We ran r2SCAN+U on CoMn2MoO6 in R3 and found that its magnetic moment is 0.00 μB per atom. We ran HSE06 on TlCaI3 in Pm-3m and found that its calculated band gap is 3.41 eV.